* monoclinic KCuCoSe3 [P21/m]: r2SCAN CIELAB lightness L* 68, CIE a* -3, CIELAB b* 3, colour coordinate C* (CIELAB) 4